Relaxed structures from a DFT study of interstitial H near the interface of SiO2 on Si(111)

They can include metastable forms and reference structures, such as a clean host or a free molecule. Learned potentials proposed many of the starting structures, and made any amorphous part.

A periodic cell (H13O170Si364, charge +1), relaxed in HSE06:
547
Lattice="11.5491 13.3358 0 -11.5491 13.3358 0 -0.2515 0.7446 30.4363" pbc="T T T"
Si -2.007 3.618 0.556
Si -3.943 13.535 0.643
Si -2.002 16.953 0.552
Si -0.105 0.284 0.697
Si 1.955 3.454 0.749
Si 0.023 6.902 0.733
Si 3.746 6.928 0.726
Si -5.949 10.334 0.692
Si -1.966 10.259 0.676
Si 1.838 10.285 0.717
Si 5.6 10.343 0.681
Si 7.608 13.547 0.655
Si -0.107 13.619 0.696
Si 1.958 16.791 0.748
Si 0.03 20.237 0.725
Si 3.757 20.269 0.735
Si -1.961 23.602 0.666
Si 1.858 23.619 0.722
Si -7.771 13.73 0.791
Si 3.778 13.732 0.791
Si -5.876 16.932 0.823
Si 5.676 16.937 0.834
Si -3.932 20.191 0.845
Si -3.933 6.856 0.852
Si 7.589 9.174 1.333
Si -0.089 2.508 1.443
Si -3.961 9.171 1.353
Si -9.697 12.524 1.445
Si 1.851 12.524 1.443
Si -3.9 15.793 1.379
Si -0.087 15.843 1.442
Si 7.649 15.803 1.404
Si 1.892 5.721 1.484
Si -1.94 5.803 1.481
Si -0.06 9.138 1.493
Si -7.797 9.153 1.524
Si 3.743 9.157 1.492
Si -5.876 12.524 1.506
Si -2.007 12.474 1.471
Si 5.673 12.528 1.506
Si 9.543 12.477 1.471
Si -1.935 19.14 1.47
Si 1.899 19.058 1.481
Si -0.051 22.479 1.472
Si -5.891 19.153 1.567
Si 5.663 19.156 1.585
Si -7.728 15.84 1.759
Si 3.822 15.841 1.762
Si 7.616 9.169 3.732
Si -0.078 2.495 3.818
Si -1.965 5.801 3.836
Si 1.867 5.775 3.846
Si -0.076 9.141 3.842
Si -3.934 9.159 3.753
Si 3.752 9.162 3.833
Si -9.7 12.5 3.816
Si -2.003 12.478 3.827
Si 1.845 12.5 3.814
Si 9.549 12.485 3.825
Si -3.904 15.784 3.761
Si -0.076 15.827 3.817
Si 7.646 15.81 3.79
Si -1.956 19.132 3.822
Si 1.875 19.111 3.844
Si -0.055 22.487 3.818
Si -7.774 9.152 3.868
Si -5.86 12.495 3.86
Si 5.688 12.502 3.857
Si -5.874 19.153 3.894
Si 5.684 19.159 3.914
Si -7.759 15.821 4.046
Si 3.791 15.825 4.048
Si -3.909 18.014 4.54
Si -2.001 21.385 4.542
Si -3.908 4.699 4.6
Si -0.061 4.696 4.647
Si -2.016 8.04 4.593
Si 1.848 8.014 4.609
Si -5.835 8.06 4.633
Si 5.695 8.069 4.571
Si -7.788 11.382 4.635
Si -3.928 11.364 4.603
Si -0.072 11.373 4.608
Si 3.761 11.385 4.629
Si 7.621 11.37 4.593
Si -1.99 14.703 4.608
Si 9.557 14.707 4.612
Si -0.054 18.029 4.639
Si 1.853 21.35 4.61
Si -0.073 24.712 4.605
Si 3.774 4.72 4.72
Si -9.725 14.7 4.662
Si -5.806 14.701 4.672
Si 1.827 14.7 4.662
Si 5.745 14.704 4.674
Si 3.78 18.058 4.727
Si 5.649 8.091 6.922
Si -3.91 17.967 6.893
Si -1.941 21.413 6.912
Si -3.91 4.708 6.958
Si -0.066 4.704 6.994
Si 3.771 4.71 7.044
Si -2.007 8.04 6.964
Si 1.851 8.03 6.964
Si -5.835 8.055 6.988
Si -7.779 11.378 6.994
Si -3.92 11.361 6.965
Si -0.079 11.371 6.965
Si 3.765 11.379 6.991
Si 7.629 11.373 6.955
Si -9.717 14.695 7.016
Si -5.821 14.694 7.017
Si -1.996 14.699 6.971
Si 1.832 14.694 7.016
Si 5.727 14.7 7.016
Si 9.554 14.707 6.972
Si -0.055 18.033 6.986
Si 1.859 21.366 6.964
Si -0.073 24.711 6.965
Si 3.782 18.051 7.051
Si -3.923 20.263 7.363
Si -0.093 0.248 7.789
Si -1.997 3.595 7.754
Si 1.844 3.587 7.791
Si -3.922 6.928 7.772
Si -0.074 6.933 7.758
Si 3.776 6.933 7.777
Si -5.845 10.273 7.775
Si -1.995 10.26 7.765
Si 1.838 10.25 7.751
Si 5.71 10.286 7.77
Si -7.771 13.6 7.788
Si -3.905 13.575 7.775
Si -0.09 13.58 7.789
Si 3.781 13.601 7.787
Si 7.644 13.583 7.773
Si -5.836 16.931 7.765
Si -1.981 16.927 7.75
Si 1.856 16.922 7.791
Si 5.728 16.933 7.765
Si -0.06 20.257 7.757
Si 3.787 20.28 7.778
Si -2.001 23.612 7.765
Si 1.839 23.587 7.752
H -4.016 20.229 8.952
Si -1.997 3.601 10.101
Si 1.852 3.593 10.135
Si -3.924 6.932 10.136
Si -0.062 6.935 10.117
Si 3.777 6.944 10.126
Si 1.824 10.245 10.104
Si -5.843 10.269 10.13
Si -1.994 10.264 10.131
Si 5.689 10.273 10.13
Si -3.916 13.57 10.124
Si -0.099 13.579 10.145
Si 7.633 13.578 10.122
Si 11.454 13.582 10.145
Si -5.809 16.921 10.112
Si -2.004 16.921 10.101
Si 1.852 16.928 10.135
Si 5.733 16.932 10.107
Si -0.051 20.283 10.119
Si 3.785 20.27 10.123
Si -1.978 23.604 10.134
Si 1.837 23.582 10.105
Si -7.769 13.6 10.153
Si 3.776 13.601 10.152
Si -3.924 20.268 10.541
Si -0.088 2.483 10.889
Si -1.984 5.827 10.886
Si 1.862 5.816 10.914
Si -0.088 9.14 10.948
Si -7.779 9.157 10.882
Si -3.914 9.162 10.918
Si 3.759 9.162 10.89
Si -9.709 12.461 10.887
Si -5.841 12.482 10.939
Si 1.839 12.46 10.887
Si 5.709 12.49 10.937
Si -7.749 15.849 10.894
Si -3.901 15.789 10.898
Si -0.084 15.816 10.889
Si 7.649 15.801 10.888
Si 3.805 15.851 10.891
Si -1.923 19.128 10.937
Si 5.697 19.141 10.912
Si 1.869 19.151 10.914
Si 7.635 9.236 10.976
Si -2.018 12.473 10.966
Si 9.53 12.482 10.966
Si -5.916 19.106 10.983
Si -0.077 22.483 10.956
Si -0.083 2.486 13.23
Si -1.968 5.833 13.231
Si 3.756 9.156 13.227
Si -9.719 12.443 13.231
Si 1.827 12.442 13.23
Si -3.887 15.79 13.244
Si -0.084 15.817 13.231
Si 7.662 15.797 13.234
Si -7.732 15.876 13.242
Si 3.817 15.879 13.236
Si 3.762 22.49 13.219
Si 1.874 5.817 13.277
Si -0.103 9.131 13.324
Si -3.911 9.166 13.278
Si -5.845 12.485 13.303
Si -2.047 12.482 13.338
Si 5.702 12.489 13.304
Si 9.503 12.487 13.34
Si -5.879 19.12 13.333
Si 5.688 19.131 13.27
Si -1.955 19.158 13.282
Si 1.878 19.153 13.276
Si -3.913 22.52 13.332
Si -0.096 22.47 13.332
Si -9.664 14.706 13.84
Si 1.888 14.706 13.837
Si -3.885 4.695 13.932
Si -5.854 8.043 13.946
Si -3.886 18.021 13.949
Si -0.056 4.703 14.022
Si 5.687 8.048 13.964
Si -7.782 11.357 14.026
Si 3.765 11.361 14.028
Si -5.834 14.736 14.029
Si 5.718 14.741 14.025
Si -0.037 18.027 14.044
Si -2.038 8.012 14.134
Si 1.862 8.034 14.056
Si -0.119 11.37 14.071
Si -1.974 14.718 14.121
Si 9.573 14.725 14.117
Si 1.87 21.37 14.055
Si -0.118 24.71 14.072
Si -3.961 11.353 14.189
Si 7.588 11.376 14.213
Si -7.801 18.052 14.214
Si 3.772 18.064 14.184
Si -2.029 21.353 14.15
Si -9.622 14.683 16.122
Si 1.925 14.683 16.119
Si 7.69 17.995 16.244
Si -5.859 8.042 16.261
Si 5.688 8.044 16.277
Si -3.859 17.99 16.259
Si -0.022 4.714 16.368
Si 1.874 8.037 16.408
Si -7.815 11.344 16.37
Si 3.733 11.346 16.373
Si -0.18 11.362 16.427
Si -5.837 14.747 16.371
Si 5.713 14.75 16.368
Si -0.016 18.045 16.386
Si 1.878 21.373 16.406
Si -0.178 24.701 16.428
Si -2.076 7.946 16.528
Si -1.946 14.742 16.511
Si 9.603 14.746 16.508
Si -2.072 21.282 16.543
Si -4.007 11.332 16.608
Si 7.542 11.341 16.628
Si 3.77 18.073 16.629
Si -7.787 18.069 16.652
Si -7.754 13.583 17.028
Si 3.796 13.587 17.026
Si 1.762 10.275 17.095
Si -11.481 13.626 17.062
Si 0.07 13.622 17.061
Si 1.763 23.611 17.095
Si 1.809 3.45 17.157
Si -1.934 3.683 17.234
Si -4.102 6.79 17.153
Si -0.043 6.927 17.171
Si -3.94 13.642 17.173
Si 7.609 13.652 17.18
Si 1.821 16.784 17.156
Si -5.753 16.977 17.165
Si -1.931 17.012 17.243
Si 5.8 16.982 17.154
Si -4.101 20.124 17.16
Si -0.036 20.262 17.177
Si 3.846 7.056 17.315
Si -5.995 10.155 17.272
Si -2.065 10.165 17.308
Si 5.552 10.161 17.282
Si 3.853 20.392 17.307
Si -2.061 23.505 17.314
H -7.811 13.619 18.506
H 3.738 13.625 18.504
O -11.002 13.795 18.638
O 0.552 13.793 18.636
O 1.514 2.994 18.729
O -4.64 6.468 18.701
O 1.651 10.305 18.724
O 1.535 16.325 18.729
O -4.64 19.801 18.707
O 1.643 23.641 18.723
O -4.124 13.865 18.794
O 7.427 13.877 18.802
O -5.408 17.214 18.767
O 6.139 17.218 18.759
O -1.819 3.918 18.869
O 4.131 7.454 18.913
O -6.308 9.852 18.882
O 5.236 9.857 18.89
O -1.818 17.248 18.877
O 4.134 20.787 18.906
O -2.01 9.955 18.953
O -2 23.293 18.958
Si 0.172 6.825 19.503
Si -10.353 14.967 19.549
Si 1.202 14.964 19.547
Si 0.173 20.16 19.508
Si 6.562 18.513 19.648
Si -4.987 18.51 19.654
H 1.216 5.845 19.874
Si -7.011 8.734 19.853
Si 4.535 8.736 19.861
H 1.214 19.178 19.883
O -1.288 6.274 20.041
O -1.29 19.611 20.038
O 0.607 8.287 20.105
O -3.574 11.679 20.087
O 7.981 11.682 20.08
O 0.608 21.623 20.11
Si -2.024 4.827 20.206
Si 1.614 9.566 20.151
Si -3.522 13.284 20.16
Si 8.028 13.287 20.164
Si -2.023 18.162 20.211
Si 1.614 22.902 20.15
O -2.011 13.795 20.344
O -9.006 14.435 20.261
O 2.543 14.425 20.265
Si -2.651 10.386 20.373
O 9.539 13.798 20.351
Si -2.648 23.725 20.374
O -3.616 4.915 20.454
O 3.14 9.201 20.528
O -3.615 18.249 20.46
O 3.142 22.537 20.518
O 0.129 1.902 20.721
O 0.128 15.238 20.714
O -6.236 18.711 20.674
O 5.315 18.712 20.672
O -3.566 9.246 21.049
O -3.566 22.585 21.045
O -6.017 8.499 21.131
O 5.533 8.498 21.134
O 1.109 10.653 21.219
O 1.111 23.988 21.22
O -1.501 10.726 21.429
O -4.351 13.804 21.407
O 7.198 13.794 21.413
Si -0.911 14.232 21.434
Si 10.638 14.232 21.442
O -1.501 24.063 21.435
O -1.413 4.158 21.521
O -6.784 14.719 21.544
O 4.767 14.721 21.545
O -1.408 17.5 21.527
Si -8.379 14.799 21.696
Si 3.171 14.795 21.698
O -0.158 12.903 21.942
O -0.156 26.238 21.947
Si -4.836 9.159 22.048
Si 6.715 9.162 22.048
Si -0.123 11.293 22.02
Si -0.121 24.628 22.023
O -8.828 16.295 22.132
O 2.719 16.291 22.131
Si -6.36 18.848 22.283
Si 5.191 18.844 22.281
Si -5.521 14.211 22.396
Si 6.027 14.21 22.399
O 1.387 6.82 22.59
O -5.241 10.62 22.611
O 6.309 10.623 22.609
O -1.534 15.119 22.642
O 1.389 20.16 22.593
O -4.912 6.09 22.678
O 10.018 15.12 22.651
O -4.912 19.429 22.675
O 3.939 6.441 22.761
O -8.904 13.775 22.842
O 2.648 13.772 22.845
O 3.941 19.773 22.759
Si -1.115 3.347 22.87
Si -1.114 16.68 22.871
H 0.605 7.224 22.966
H 0.613 20.574 22.97
O -6.429 17.442 23.075
O 5.122 17.438 23.073
O 0.427 3.43 23.241
O 0.427 16.756 23.246
O -5.967 12.975 23.301
O 5.575 12.976 23.303
O -4.437 8.399 23.44
O -4.956 15.341 23.383
O 6.596 15.339 23.384
O -4.43 21.736 23.438
Si 1.99 3.387 23.519
O 0.005 10.835 23.548
Si 1.99 16.719 23.519
Si 2.55 6.34 23.61
Si 2.553 19.675 23.61
O 0.009 24.169 23.551
Si -5.509 11.562 23.89
Si 6.037 11.563 23.888
Si -4.519 6.89 24.008
Si -4.516 20.226 24.005
O -1.852 4.019 24.123
O 2.447 4.807 24.068
Si -5.558 16.611 24.146
Si 5.993 16.61 24.146
O -1.853 17.346 24.125
O 2.444 18.141 24.065
Si -9.278 14.04 24.403
Si 2.271 14.038 24.405
O -3.124 6.324 24.632
O -3.122 19.657 24.629
O -10.795 13.597 24.675
O 0.754 13.598 24.675
O -9.201 15.629 24.651
O 2.352 15.627 24.653
O -6.73 11.048 24.805
O 4.816 11.043 24.8
O -4.325 17.394 24.8
O 7.226 17.393 24.801
O 2.294 10.873 24.949
O -4.218 11.745 24.864
O 7.329 11.749 24.861
H -1.69 13.104 24.888
H 9.86 13.1 24.889
O 2.364 7.144 25.012
Si 0.714 10.578 24.962
O 2.373 20.478 25.014
Si 0.719 23.914 24.965
O 2.299 24.211 24.952
Si -2.904 4.76 25.064
Si -2.904 18.093 25.062
O -5.741 19.966 25.052
O 5.805 19.964 25.057
O 0.575 9.017 25.297
O -8.241 13.245 25.349
O 0.583 22.353 25.298
O 3.306 13.24 25.351
O -6.523 16.194 25.37
O 5.027 16.191 25.369
Si -8.004 11.662 25.583
Si 3.542 11.657 25.579
Si -0.435 13.062 25.634
Si -0.434 26.397 25.635
O 0.006 11.546 26.042
O 0.01 24.882 26.045
Si 1.464 7.933 26.094
Si 1.471 21.267 26.094
Si -4.015 11.979 26.455
Si 7.531 11.968 26.454
O -2.456 4.644 26.613
O -2.46 17.976 26.613
Si -5.814 19.616 26.634
Si 5.736 19.61 26.639
O -4.036 13.546 26.836
O -2.615 11.303 26.911
O 8.933 11.293 26.902
O 7.504 13.531 26.853
Si -6.455 16.599 26.932
Si 5.093 16.595 26.931
O 0.339 7.131 26.965
O -0.575 13.962 26.956
O 10.975 13.963 26.956
O 5.798 18.05 27.032
O -5.752 18.056 27.032
O 0.343 20.463 26.959
O -4.51 7.032 27.17
O 2.463 8.587 27.189
O 3.758 11.443 27.172
O -7.79 11.451 27.176
O -4.512 20.379 27.165
O 2.466 21.918 27.193
O 4.365 6.812 27.263
O 6.359 11.235 27.257
O -5.189 11.265 27.272
O 4.367 20.14 27.275
O -7.906 16.661 27.61
O 3.641 16.659 27.607
O -5.62 15.48 27.727
O 5.924 15.473 27.727
O -0.612 3.149 27.804
O -0.923 9.373 27.796
O -3.052 15.739 27.822
O 8.493 15.737 27.8
O -0.608 16.485 27.797
O -0.918 22.706 27.795
Si -2.126 3.702 27.888
O -9.974 15.118 27.931
O 1.575 15.114 27.933
Si -2.121 17.039 27.889
Si -0.022 1.66 28.046
Si 3.751 8.081 28.023
O -6.665 9.234 28.026
Si -6.538 10.838 28.003
Si 5.01 10.835 28.002
Si -4.244 14.687 27.958
Si 7.303 14.686 27.961
Si -0.022 14.996 28.045
Si 3.761 21.421 28.023
O -2.08 7.052 28.101
Si -0.644 7.788 28.077
O 4.871 9.233 28.058
Si -2.24 10.273 28.094
O -2.079 20.386 28.088
Si -0.641 21.12 28.07
Si -2.235 23.608 28.092
Si -3.576 7.63 28.302
O -3.478 9.239 28.26
Si -3.573 20.965 28.298
O -3.472 22.574 28.272
Si -8.853 15.975 28.707
Si 2.696 15.975 28.706
O -2.327 4.416 29.334
O -2.312 17.762 29.332
O -4.241 14.062 29.445
O -0.446 1.084 29.493
O 0.006 7.62 29.54
O 3.368 7.664 29.524
O -2.073 11.095 29.471
O -6.487 11.347 29.526
O 5.075 11.371 29.515
O 7.315 14.082 29.456
O -0.45 14.423 29.493
O 0.008 20.946 29.532
O 3.387 21.026 29.533
O -2.066 24.441 29.461
O 1.994 3.816 29.596
O -8.036 14.916 29.632
O 3.514 14.917 29.632
O 1.994 17.151 29.595
O -4.263 7.226 29.689
H 1.586 10.999 29.663
O -4.257 20.551 29.684
H 1.632 24.331 29.668
H -6.294 17.691 29.781
H 5.264 17.696 29.791
